Computed values

| compound | system | method | remark | result |
|---|---|---|---|---|
| F-terminated amorphous Al<sub>2</sub>O<sub>3</sub> (7.2 F nm⁻²) | bis(cyclopentadienyl)ruthenium adsorbed, cell footprint 1.11 nm² | r²SCAN+rVV10 | one patch of a glass that a learned potential made; the slab has a lower form | shortest distance from the molecule's C to the surface's Al 2.44 Å; sum of the Bader net atomic charges over the adsorbed molecule 0.06 e |
| a-SiO<sub>2</sub> slab with 4.1 surface OH per nm² | reaction O-H* + RuCpEt(CO)2 → O-Ru(C5H5)(CO)2* + C2H6 (RuCpEt(CO)2 = dicarbonyl(cyclopentadienyl)(ethyl)ruthenium) at a full inhibitor layer of bis(dimethylamino)dimethylsilane (bound by SiMe2(NMe2)2 + H* → SiC4H12N* + C2H7N; 2.1 per nm²), cell footprint 1.45 nm² | ωB97M-V//r²SCAN+rVV10 | not checked against measurements; a structure isn't fully relaxed; from a constrained structure, not a true saddle; one patch of a glass that a learned potential made; the slab has a lower form | E<sub>TS</sub> − E(separated reactants) 2.85 eV; energy barrier with respect to the adsorbed state 3.68 eV; shift of the transition-state energy by the inhibitor, inhibited less uninhibited surface, each at its best site 2.79 eV |
| bare (110) face of molybdenum | reaction MoO2Cl2 → MoO2Cl* + Cl* at a full inhibitor layer of pinacolborane (bound by HBpin → BC6H12O2* + ½ H2; 2.6 per nm²), less one molecule per cell,, cell footprint 1.54 nm² | optB88-vdW//r²SCAN+rVV10 | not checked against measurements | ΔE<sub>rxn</sub> (separated reactants → adsorbed products) -5.30 eV |
| NH<sub>2</sub>/NH-terminated amorphous Si<sub>3</sub>N<sub>4</sub> (4.3 NH<sub>2</sub>/nm², 4.3 NH/nm²) | reaction C2H2N3* + H2O → triazole + OH* at a full inhibitor layer of 1,2,4-triazole (bound by triazole + NH2* → C2H2N3* + NH3; 3.4 per nm²), 10 Pa gas pressure, 1.16 nm² cell | transition-state theory on rev-vdW-DF2//r²SCAN+rVV10 | r2SCAN+rVV10 missed its lab check on layers' densities and losses; a higher saddle may lie on the way; a lower path may exist; its edge-sharing tetrahedra may be unusually reactive; one patch of a glass that a learned potential made; the slab has a lower form | Arrhenius activation energy at 250 °C, relative to the adsorbed state 2.16 eV; log10(k/s⁻¹) from the adsorbed state at 250 °C -8.8; log10(k<sub>rev</sub>/s⁻¹) at 250 °C -14.6; lg of the reactive collision probability at the surface at 250 °C -19.5 |
| amorphous HfO2 with 6.7 F per nm² | reaction F* + HfCl4 → Cl* + HfFCl3 at a full inhibitor layer of aniline (bound by aniline → aniline*; 3.3 per nm²), 1.19 nm² cell | ωB97M-V//r²SCAN+rVV10 | not checked against measurements; one patch of a glass that a learned potential made; the slab has a lower form | ΔE<sub>rxn</sub> (separated reactants → adsorbed products) -0.74 eV; net reaction energy with reactants and products at infinite separation -0.08 eV |
| wurtzite CoO(0001) with 5.7 bridging OH per nm² (a model of cobalt's native oxide) | reaction [C4H9O3P]H* + HfCl4 → [C4H9O3P]HfCl3* + HCl at a full inhibitor layer of butylphosphonic acid (bound by BuPO3H2 → PC4H10O3* + H*; 2.8 per nm²), 1.40 nm² cell | r²SCAN+rVV10 | - | TS bond length of the reacting H–Cl pair 1.46 Å; TS bond length of the reacting Hf–O pair 1.99 Å; TS bond length of the reacting O–H pair 1.30 Å; TS bond length of the reacting Hf–Cl pair 3.47 Å |
| bare Ru(0001) | reaction C2H5S* → C2H5* + S* at a full inhibitor layer of diethyl disulfide (bound by Et2S2 → 2 C2H5S*; 2.5 per nm²), 1.57 nm² cell | transition-state theory on optB88-vdW//r²SCAN+rVV10 | r2SCAN+rVV10 missed its lab check on layers' densities and losses; with estimated vibrations | Arrhenius activation energy for the forward reaction (250 °C) 0.49 eV; log10 of the forward rate coefficient in s⁻¹ at 250 °C 8.5; log10 of the forward rate per site in s⁻¹ at 250 °C, ignoring the reverse reaction 8.5 |
| bare W(110) | (cyclopentadienyl)trimethoxohafnium adsorbed on a full inhibitor layer of aniline (bound by aniline → C6H6N* + ½ H2; 2.7 per nm²), less one molecule per cell,, 1.48 nm² cell | r²SCAN+rVV10 | not checked against measurements | molecular adsorption energy, E(surface + molecule) − E(surface) − E(molecule) -1.13 eV |